copper aluminum ditelluride (CuAlTe2) (No. 156), -3% biaxial strain in the (0001) plane, other dimensions held; DFT-PBE; total energy per atom referenced to zero strain 19.46 meV atom⁻¹; mean in-plane stress σ_∥ (positive = tensile) -3.993 GPa
SnPbGeSi (Pmm2), +1.5% biaxial strain in the (001) plane; PET-OMAD-S (machine-learned potential); total energy per atom referenced to zero strain 2.400 meV atom⁻¹; mean in-plane stress σ_∥ (positive = tensile) 0.859 GPa
HfO4Zr (No. 115), +2% biaxial strain in the (001) plane; DFT-PBE; total energy per atom referenced to zero strain 14.56 meV atom⁻¹; mean in-plane stress σ_∥ (positive = tensile) 10.28 GPa
AlGaO3 (No. 161), -1.6% biaxial strain in the (0001) plane; MACE-MPA-0 (machine-learned potential); total energy per atom referenced to zero strain 7.588 meV atom⁻¹; mean in-plane stress σ_∥ (positive = tensile) -8.329 GPa
lead-tin yellow type I (Pb2SnO4) (No. 135), +2.4% biaxial strain in the (100) plane, other dimensions held; CHGNet 0.3.0 (machine-learned potential); total energy per atom referenced to zero strain 3.557 meV atom⁻¹; mean in-plane stress σ_∥ (positive = tensile) 1.645 GPa
CdS3SeZn3 (No. 160), +3% biaxial strain in the (0001) plane; Stillinger-Weber (force field); total energy per atom referenced to zero strain 16.16 meV atom⁻¹; mean in-plane stress σ_∥ (positive = tensile) 3.817 GPa
Pb8S6SeTe (No. 166), -1.5% uniaxial strain along [0001], other dimensions held; WC; total energy per atom referenced to zero strain 1.578 meV atom⁻¹; uniaxial stress (tension positive) -1.245 GPa
Mo3NbTaTi (No. 35), +2.25% shear strain between [001] and [010]; PET-OMat-S (machine-learned potential); total energy per atom referenced to zero strain 1.745 meV atom⁻¹; shearing stress 1.509 GPa